Formula, Symmetry, System, Theory, Remark, Result
rhombohedral AlZnAsSe, #160, -, "AMSET without the carriers' screening of phonons (r2SCAN's bands fitted to HSE06's, with spin-orbit coupling)", -, mobility of holes at 900 K by AMSET 14 cm²/(V s); peak power factor with holes at 900 K by AMSET 21.6 μW/(cm K²); Seebeck coefficient with 10¹⁹ holes per cm³ at 900 K by AMSET 457 μV/K; peak figure of merit with holes at 900 K for an assumed lattice 0.86; mobility of holes at 900 K by AMSET along the second-best axis 18 cm²/(V s); rate at which polar phonons scatter holes in the pure crystal at 900 K 156.8 per ps
triclinic copper niobium oxide (Cu3Nb2O8), #2, -, r²SCAN, -, volume 11.5 Å³/atom
orthorhombic Al5As3Se3, #25, -, "PBEsol, with the gap widened to HSE06's", -, electronic permittivity with the gap widened to HSE06's 6.6; static permittivity with the gap widened to HSE06's 9.2
AlTa2O6, P42/mnm, -, HSE06, without LO-TO splitting, highest zone-center phonon frequency 856 cm-1
triclinic aluminum tungsten oxide (AlW3O8), #2, -, r2SCAN+U, -, shear modulus 105 GPa; Young's modulus 273 GPa
tetragonal Zr2Co2Pb intermetallic, #127, (111) facet, r²SCAN, -, surface energy 1.66 J/m2
monoclinic ordered Ga0.25Al0.75N, #6, -, an optimally tuned hybrid (PBE-based), -, tuned share of exact exchange at short range 26.3 %; spread of the Wannier function that it's tuned on 1.36 Å²
rhombohedral magnesium nickel tungsten oxide (Mg2NiWO6), #146, -, r2SCAN+U+rVV10, -, formation energy -2.38 eV/atom